Computed values

The reaction O-SiH2(NEt2)* + O3 → O-SiH2(NEtCHMe-OOOH)* (oxidant's insertion; following O-H* + SiH2(NEt2)2 → O-SiH2(NEt2)* + HNEt2; the grafted Si is bonded to one O of the surface) on α-cristobalite SiO2(101) with 4.9 single silanols per nm² (1.63 nm² cell) was studied in HSE06-D3(BJ)//r2SCAN+rVV10 (remark: not checked against measurements; an electron probably moves on adsorption; the surface has already gained unpaired spins), where its E_ads of the unreacted molecule (negative = bound) equals -0.10 eV. The band of the symmetric Hf-O stretch of OH bonded to two Hf (mixed with the bend of OH bonded to two Hf; Hf-O stretch of OH bonded to two Hf; 2 modes per cell) at the reacting site after the step O-H* + HfCl4 → O-HfCl3* + HCl on hydroxylated (-111)-oriented monoclinic HfO2 surface with 2.3 × 10¹⁴ terminal and 2.3 × 10¹⁴ bridging OH per cm² (1.3 nm² per periodic cell) was studied in r2SCAN+rVV10 (remark: such values missed their lab check in r2SCAN+rVV10; the product may have lower forms; less sure, as it couples to atoms that were held), where its harmonic wave number of the lowest-energy mode in the band equals 488 cm-1 and its highest harmonic frequency in the band equals 493 cm-1. The band of the Si-H stretch of SiH bonded to three Si (4 modes per cell) beside the reacting site before the step GeCl4(g) → GeCl3* + Cl* (at two bonded surface atoms (bare Si and bare Si)) on Si(110) surface with all other sites capped by H (1.3 nm² per periodic cell) was studied in PBEsol (remark: not checked against measurements), where its IR intensity per cell from the dynamic dipole normal to the surface equals 31 km/mol.